First-principles data

Within r2SCAN, orthorhombic Hf2CuZn in Amm2 is found to have a volume of 18 Å³/atom.

tetragonal Ir2ZnGa2 in P4/mbm was studied in r2SCAN, where its calculated band gap with spin-orbit coupling equals 0.00 eV.

Within r2SCAN, monoclinic Ni8GeAs2 in C2/m is found to have an interband ε2 (0.5 eV) of 65, an interband ε2 (0.75 eV) of 49, an interband ε2 (1 eV) of 36, an interband ε2 (1.25 eV) of 33, an interband ε2 (1.5 eV) of 26 and an interband ε2 (2 eV) of 17.

tetragonal SrCa2BiP in P4/mmm was studied in r2SCAN+rVV10, where its energy above hull equals 103 meV/atom, its cohesive energy equals 3.62 eV/atom, its density equals 4.06 g/cm³ and its formation energy with spin-orbit coupling equals -1.110 eV/atom.